DFT results

We ran r2SCAN+rVV10 on a surface O atom (bonded to 3 Ir, and to Si of the adsorbate; 0.1 Å above the adsorbate-free surface's top heavy atom) beside intact adsorbed SiHCl3 on p(2×2)-O/Ir(111) (0.25 ML, fcc hollow) (at a coverage of 0.98/nm²) (remark: partly dissociated, with a bond stretched by over 18%; at best metastable, as a reacted form is lower) and found that its shortest bond length O-Ir is 2.14 Å, its longest bond length O-Ir is 2.15 Å and its bond length O-Si (to the adsorbate) is 1.83 Å.